Calculated properties

SiHI* → SiI* + H* on Mo(321); rev-vdW-DF2 (remark: this method missed its lab check); activation energy (E_a) relative to the adsorbed reactant state: 0.02 eV
CH₃C(C)C(C)CH₂* → CH₂C(C)C(C)CH₂* + H* on Ru(0001) precovered with 3.9 O/nm², surface cell area 1.02 nm²; optB88-vdW//rev-vdW-DF2 (remark: the same calculation in rev-vdW-DF2 missed its lab check on clean surfaces' barriers; the layer rearranges into a higher form than its reference, and a lower one may exist); activation energy (E_a) relative to the adsorbed reactant state: 1.11 eV; activation barrier for the back reaction starting from separately adsorbed products: 0.75 eV; ΔΔE_TS (covered − clean, each vs. gas phase): 1.01 eV